Formula; Case; Theory; Remark; Result
hydroxylated (-111) face of monoclinic-phase HfO2 bearing 2.3 terminal and 2.3 bridging OH groups per square nanometer; "Zr atom (in Cl3Zr; bonded to 3 Cl, and to 3 O of the surface) of the adsorbed product of the step O-H* + ZrCl4 → O-ZrCl3* + HCl, adsorbate coverage of 0.76 per nm²"; r2SCAN+rVV10; the product may have lower forms; "Zr-Cl bond length (min) 2.37 Å; max. Zr-Cl bond distance 2.61 Å; shortest Zr–O bond length to the surface 2.00 Å; maximum bond length r_max(Zr–O_surf) 2.25 Å; vertical offset Δz from the highest non-H atom of the pre-adsorption surface 0.6 Å"
α-cristobalite SiO2 (101) with silanol number α_OH = 4.9 nm⁻² (single silanols); Zr atom (bonded to 4 Cl, and to 2 O of the surface) of intact adsorbed ZrCl4, adsorbate coverage of 0.61 per nm²; r2SCAN+rVV10; -; "Zr-Cl bond length (min) 2.33 Å; max. Zr-Cl bond distance 2.45 Å; shortest Zr–O bond length to the surface 2.33 Å; maximum bond length r_max(Zr–O_surf) 2.52 Å; vertical offset Δz from the highest non-H atom of the pre-adsorption surface 1.6 Å"
β-Si3N4(0001) with 6.0 NH2 and 6.0 NH per nm²; Zr atom (bonded to 4 Cl, and to N of the surface) of intact adsorbed ZrCl4, coverage 0.67 per nm²; r2SCAN+rVV10; -; "Zr-Cl bond length (min) 2.36 Å; max. Zr-Cl bond distance 2.38 Å; adsorbate–surface Zr–N bond length 2.38 Å; vertical offset Δz from the highest non-H atom of the pre-adsorption surface 2.4 Å"